Simulation summary

Ge4 Rh6 Zr1 (P6̄m2, No. 187), neutral Rh-on-Ge antisite (Rh_Ge) (9-fold site), vs. pure elements, 33 atoms/cell by PET-OMat-S (machine-learned potential) -> formation energy 3.59 eV